Simulation summary

* TaVS4 in P21212, #18: r2SCAN+SOC (remark: doubtful: it includes the strain energy of another functional's geometry) ΔE relative to the P2/c configuration -0.565 meV atom⁻¹
* Pd2PTe3 in P-3m1, #164, in the Pd2AsTe3 lattice: MACE-MPA-0 (machine-learned potential) G_H 14.11 GPa, VRH Young's modulus 37.38 GPa, C11 82.34 GPa, C12 51.08 GPa, C13 21.27 GPa, C33 30.09 GPa